Computed values

crystal; symmetry; theory; result
orthorhombic TiW3; Immm; r2SCAN meta-GGA; "elastic shear modulus 94 GPa; Young's modulus of elasticity 251 GPa"
monoclinic BeZrSiO5; P2_1/c; r2SCAN meta-GGA; magnetic moment per atom 0.00 Bohr magnetons per atom